According to r2SCAN, tetragonal MgHg4Te5 [I-4m2, #119] has a formation energy of -0.4 eV per atom. According to r2SCAN0, tetragonal Ag8Bi7VF32 [I4/mmm, #139] has a formation energy of -2.2 eV per atom.